First-principles data

CrAg3Te4 (Imm2) / PET-OMat-S (machine-learned potential) / Hill-averaged shear modulus GH 4.29 GPa / Hill Young's modulus EH 11.75 GPa / ω_max(Γ) of the simulation cell 259.6 1/cm / total-energy difference E − E(ordered P-43m) 43.72 meV atom⁻¹ / polycrystalline Poisson's ratio ν (Hill average) 0.370 / polycrystalline P-wave velocity 1.867 km s⁻¹
HgB4O7 (Cmcm) / DFT-r2SCAN / Hill-averaged shear modulus GH 106.2 GPa / Hill Young's modulus EH 273.9 GPa / polycrystalline Poisson's ratio ν (Hill average) 0.289 / polycrystalline P-wave velocity 7.816 km s⁻¹ / polycrystalline transverse sound velocity 4.255 km s⁻¹
orthorhombic Ba3Ti2O7 (Imm2) / rigid-ion Morse (force field) (remark: doubtful) / Hill-averaged shear modulus GH 53.39 GPa / Hill Young's modulus EH 139.7 GPa / polycrystalline Poisson's ratio ν (Hill average) 0.308 / polycrystalline P-wave velocity 5.661 km s⁻¹ / polycrystalline transverse sound velocity 2.982 km s⁻¹ / θD from the mean sound velocity 409.1 K
orthorhombic Cs3RbOCl2 (Immm) / MACE-MPA-0 (machine-learned potential) / Hill-averaged shear modulus GH 6.94 GPa / Hill Young's modulus EH 17.99 GPa / polycrystalline Poisson's ratio ν (Hill average) 0.296 / polycrystalline P-wave velocity 2.630 km s⁻¹ / polycrystalline transverse sound velocity 1.414 km s⁻¹ / θD from the mean sound velocity 138.6 K
tetragonal Ta2MnIn (P4/mmm) / AM05 (remark: doubtful: differences from other cells or methods may come from unequal k-meshes, smearings or other settings) / Hill-averaged shear modulus GH 73.26 GPa / Hill Young's modulus EH 192.9 GPa / single-crystal elastic constant C44 54.25 GPa
Cr3Mo3Sn2 (R-3) / SevenNet-l3i5 (machine-learned potential) / Hill-averaged shear modulus GH 43.80 GPa / Hill Young's modulus EH 122.4 GPa / single-crystal elastic constant C11 276.9 GPa / single-crystal elastic constant C12 179.2 GPa / single-crystal elastic constant C13 167.2 GPa / single-crystal elastic constant C33 222.6 GPa
monoclinic Ge4Sn2S3Se3 (Cm) / MACE-MPA-0 (machine-learned potential) (remark: doubtful: it relaxed to a cell whose proportions differ from the given one's by over 8%) / Hill-averaged shear modulus GH 12.19 GPa / Hill Young's modulus EH 31.22 GPa / polycrystalline Poisson's ratio ν (Hill average) 0.281 / polycrystalline P-wave velocity 2.852 km s⁻¹ / polycrystalline transverse sound velocity 1.575 km s⁻¹ / θD from the mean sound velocity 180.5 K
Ti3Ru3GeSi2 (P-62m) / SevenNet-0 (machine-learned potential) / Hill-averaged shear modulus GH 22.86 GPa / Hill Young's modulus EH 65.47 GPa / single-crystal elastic constant C11 251.9 GPa / single-crystal elastic constant C12 176.1 GPa / single-crystal elastic constant C13 178.5 GPa / single-crystal elastic constant C33 158.1 GPa